Within optPBE-vdW, tetragonal CuNi2Co (space group P4/mmm) (remark: without LO-TO splitting) is found to have a top zone-centre optical mode of 276 cm^-1.

Within r2SCAN+D3(BJ), tetragonal AgY2O2 (space group I4/mmm) is found to have an average volume per atom of 18 Å³ per atom.

rhombohedral Al2GaIn2As5 (space group R3m) (under an applied pressure of 1 GPa) was studied in DFT (r2SCAN), where its calculated band gap equals 0.7 eV.

rhombohedral Ta2BaAs2O11 (space group R-3m) was studied in DFT (r2SCAN) (remark: doubtful: two programs disagree under PBEsol), where its shortest O nearest-neighbour distance equals 1.650 Å.

L12 Ni3Cr (space group Pm-3m) (+1% axial strain in the [001] direction) was studied in MS-PBEl, where its magnetic moment equals 0.5 μB/atom.

Within DFT (r2SCAN), tetragonal In4CsI5 (space group I4/m) (remark: without LO-TO splitting) is found to have a top zone-centre optical mode of 109 cm^-1.

trigonal VTi3C2Si2 (space group P3m1) was studied in hybrid DFT (HSE06), where its lowest Γ-point phonon frequency excluding acoustic modes (imaginary reported as negative) equals 126.2 cm^-1.

Cd2Hg2ZnSe5 (space group Cm) (+1.5% biaxial strain in the (001) plane) was studied in Stillinger-Weber (force field), where its strain energy equals 3.412 meV per atom and its mean in-plane stress (negative in compression) equals 1.346 GPa.